Simulation summary

Compound; Space group; System; Theory; Result
intermetallic PtIn2; Fm-3m; Pb at the In position, 1-in-16 replacement; r²SCAN+SOC; N(E) within ~0.4 eV of EF 0.417 states/eV per atom
Ti2Sr2AsSbOF2; I4mm; -; hybrid DFT (HSE06); N(E) within ~0.4 eV of EF 0.247 states/eV per atom
intermetallic MgNi2Al; Fm-3m; neutral C at an interstitial site, 32-atom host supercell; r²SCAN-L; N(E) within ~0.4 eV of EF 0.482 states/eV per atom
platinum vanadium sulfide PtV2S6; -; freestanding sheet; hybrid DFT (HSE06); N(E) within ~0.4 eV of EF 0.121 states/eV per atom
calcium platinum copper silicide Ca2Pt4CuSi3; P-4m2; -; HISS; N(E) within ~0.4 eV of EF 0.410 states/eV per atom
intermetallic Ag5Al; Pmmn; Zn at the Al position, 1-in-4 replacement; DFT (PBEsol); N(E) within ~0.4 eV of EF 0.293 states/eV per atom
intermetallic TaMo3; P4/mmm; neutral antisite Ta on the Mo sublattice (next to 8 Mo), 32-atom host supercell; r²SCAN+D3(BJ)-ATM+SOC; N(E) within ~0.4 eV of EF 0.495 states/eV per atom
LaPt2Zn2; I4/mmm; Au substituting for Zn, 1 in 10; HSE12s; N(E) within ~0.4 eV of EF 0.373 states/eV per atom
VMnNi14; P4/mmm; neutral B interstitial, 32-atom cell; DFT (PBEsol); "N(E) within ~0.4 eV of EF 1.345 states/eV per atom; spin polarization around the Fermi energy -13.09 %; net spin magnetic moment per cell 11.41 Bohr magnetons; largest on-site spin moment 2.708 Bohr magnetons"
AlCoNiCu; Pmmm; -; DFT (r2SCAN); "N(E) within ~0.4 eV of EF 0.630 states/eV per atom; spin polarization around the Fermi energy -52.02 %; largest on-site spin moment 1.147 Bohr magnetons"
La2Cu2GeSn; P-6m2; -; HISS; N(E) within ~0.4 eV of EF 0.246 states/eV per atom
La9In3N2; P-3m1; neutral La interstitial, 28-atom cell; optB88-vdW; N(E) within ~0.4 eV of EF 0.860 states/eV per atom